crystal, symmetry, functional, site-resolved magnetic moment (Ce) [Bohr magnetons]
CeNa5O5, "C2/m, no. 12", r2SCAN, 0.07